Computed values

short-circuited TiC(111)/wz-Zn$_{0.67}$Mg$_{0.33}$O(0001)/TiC(111) heterostructure with each electrode terminated by its C plane, t = 8 cation layers, cation-ordered alloy (minority species in zigzag chains), TiC (B1) strained to lattice-match the film, monodomain state by PBEsol with a finer k-mesh on r2SCAN+rVV10 geometries (remark: the same calculation in r2SCAN+rVV10 missed its lab check; the electrode is strained by up to 6.1%; an electrode reconstructed; an interface reacted; a band edge may be pinned at the Fermi level; includes any change in the interface's bonding) -> Δφ$_{Bn}$ on switching P from pointing toward the electrode to pointing away from it 1.11 eV
a shorted capacitor of wurtzite Al0.67Sc0.33N (0001) between Co(0001) electrodes, 8 cation planes thick, ordered alloy with zigzag chains of the rarer cation, hcp Co strained to fit the film, abrupt single-domain model by LDA on r2SCAN+rVV10 geometries (remark: the same calculation in r2SCAN+rVV10 missed its lab check; an electrode reconstructed; includes any change in the interface's bonding) -> Δφ$_{Bn}$ on switching P from pointing toward the electrode to pointing away from it -0.05 eV
MFM capacitor at V = 0 (film: Pca21 Hf$_{0.5}$Zr$_{0.5}$O$_2$ (001), both electrodes: TaN (111) with Ta termination), 8 cation planes thick, ordered alloy, rock-salt TaN strained to fit the film, abrupt single-domain model, polarization counted from cubic fluorite, with 1/2 O removed for each outermost cation at its top interface, at the bottom electrode by RPBE on r2SCAN+rVV10 geometries (remark: the same calculation in r2SCAN+rVV10 missed its lab check; an electrode reconstructed; includes any change in the interface's bonding) -> Δφ$_{Bn}$ on switching P from pointing toward the electrode to pointing away from it -0.82 eV
PbZr$_{0.5}$Ti$_{0.5}$O$_3$(001) thin-film capacitor (polar tetragonal P4mm phase) with TiC(001) electrodes at zero bias (short circuit), 17 cation planes thick, ending in (Zr,Ti)O2, ordered alloy, rock-salt TiC strained to fit the film, abrupt single-domain model by TASK on r2SCAN+rVV10 geometries (remark: the same calculation in r2SCAN+rVV10 missed its lab check; the electrode is strained by up to 7.7%; carriers spilled into the film in r2SCAN+rVV10, so barriers and fields reflect a pinned band edge, not the interface; includes any change in the interface's bonding) -> Δφ$_{Bn}$ on switching P from pointing toward the electrode to pointing away from it 1.51 eV
(111)-oriented polar orthorhombic Hf$_{0.5}$Zr$_{0.5}$O$_2$ (space group Pca2_1) between short-circuited (0001)-oriented ruthenium electrodes, 6 cation planes thick, ordered alloy, hcp Ru strained to fit the film, abrupt single-domain model, polarization counted from cubic fluorite, with In in place of all the outermost cations and 1/2 O removed for each outermost cation at its top interface, at the bottom electrode by PBEsol with a finer k-mesh on r2SCAN+rVV10 geometries (remark: the same calculation in r2SCAN+rVV10 missed its lab check; includes any change in the interface's bonding) -> Δφ$_{Bn}$ on switching P from pointing toward the electrode to pointing away from it -0.10 eV
Pca2_1 Hf$_{0.5}$Zr$_{0.5}$O$_2$(111) ferroelectric capacitor with Rh(111) electrodes under short-circuit boundary conditions, 6 cation planes thick, ordered alloy, fcc Rh strained to fit the film, abrupt single-domain model, polarization counted from cubic fluorite, with 1/2 O removed and 1/2 F added for each outermost cation at its top interface, at the bottom electrode by LDA on r2SCAN+rVV10 geometries (remark: the same calculation in r2SCAN+rVV10 missed its lab check; includes any change in the interface's bonding) -> Δφ$_{Bn}$ on switching P from pointing toward the electrode to pointing away from it -0.12 eV
shorted metal-insulator-metal capacitor with WSi$_2$(110) electrodes and a wurtzite ZnO(0001) dielectric, thickness of 8 cation monolayers, tetragonal WSi$_2$ clamped to the film in plane, abrupt single-domain approximation by PBEsol on r2SCAN+rVV10 geometries (remark: the same calculation in r2SCAN+rVV10 missed its lab check; the electrode is strained by up to 5.8%; carriers spilled into the film in r2SCAN+rVV10, so barriers and fields reflect a pinned band edge, not the interface; includes any change in the interface's bonding) -> Δφ$_{Bn}$ on switching P from pointing toward the electrode to pointing away from it -0.92 eV
Pca2_1 Hf$_{0.5}$Zr$_{0.5}$O$_2$(111) ferroelectric capacitor with Ir(111) electrodes under short-circuit boundary conditions, 6 cation planes thick, ordered alloy, fcc Ir strained to fit the film, abrupt single-domain model, polarization counted from cubic fluorite, with 1/2 O removed and 1/2 N added for each outermost cation at its top interface, at the top electrode by LDA on r2SCAN+rVV10 geometries (remark: the same calculation in r2SCAN+rVV10 missed its lab check; includes any change in the interface's bonding) -> Δφ$_{Bn}$ on switching P from pointing toward the electrode to pointing away from it 0.22 eV
a shorted capacitor of wurtzite Al0.67Sc0.33N (0001) on Pt(111) and under Nb-ended NbN(111), 8 cation planes thick, ordered alloy with zigzag chains of the rarer cation, fcc Pt and rock-salt NbN strained to fit the film, abrupt single-domain model, at the bottom electrode by PBEsol on r2SCAN+rVV10 geometries (remark: the same calculation in r2SCAN+rVV10 missed its lab check; the top electrode is strained by up to 5.0%; a band edge is near the Fermi level in r2SCAN+rVV10, so carriers may spill into the film; includes any change in the interface's bonding) -> Δφ$_{Bn}$ on switching P from pointing toward the electrode to pointing away from it -0.62 eV
(001)-oriented polar orthorhombic HfO$_2$ (space group Pca2_1) between short-circuited (110)-oriented tungsten electrodes, 8 cation planes thick, bcc W strained to fit the film, abrupt single-domain model, polarization counted from cubic fluorite, with 1/2 O added for each outermost cation at its top interface, at the bottom electrode by PBEsol on r2SCAN+rVV10 geometries (remark: the same calculation in r2SCAN+rVV10 missed its lab check; includes any change in the interface's bonding) -> Δφ$_{Bn}$ on switching P from pointing toward the electrode to pointing away from it -0.46 eV
(111)-oriented polar orthorhombic ZrO$_2$ (space group Pca2_1) between short-circuited (0001)-oriented cobalt electrodes, thickness 6 cation layers, hcp-Co strained to the film's in-plane lattice, single domain, abrupt interfaces, cubic fluorite as the polarization reference by PBEsol on r2SCAN+rVV10 geometries (remark: the same calculation in r2SCAN+rVV10 missed its lab check; an electrode reconstructed; includes any change in the interface's bonding) -> Δφ$_{Bn}$ on switching P from pointing toward the electrode to pointing away from it -0.02 eV
polar tetragonal (P4mm) PbZr$_{0.5}$Ti$_{0.5}$O$_3$(001) slab between the (001) faces of two short-circuited rhodium electrodes, N = 17 cation layers, PbO terminating layer, chemically ordered alloy, fcc Rh in-plane strained to the film, one domain by LDA on r2SCAN+rVV10 geometries (remark: the same calculation in r2SCAN+rVV10 missed its lab check; the electrode is strained by up to 6.0%; an interface reacted; includes any change in the interface's bonding) -> Δφ$_{Bn}$ on switching P from pointing toward the electrode to pointing away from it -0.02 eV